Compound; System; Functional; Remark; Ea from the adsorbed reactant [eV]
reaction Ru(Me-amd)(CO)* → Ru(Me-amd)* + CO* on Ru(0001); Me-amd: N,N'-dimethylacetamidinate; optB88-vdW//rev-vdW-DF2; "the same calculation in rev-vdW-DF2 missed its lab check; close to its periodic image, so may depend on the cell's size"; 0.33
bond scission of adsorbed MoOBr3 that gives MoBr3* and O* on molybdenum (110); -; optB88-vdW//rev-vdW-DF2; "the same calculation in rev-vdW-DF2 missed its lab check; a reactant or product has no intact minimum; further bonds break past the saddle"; 0.65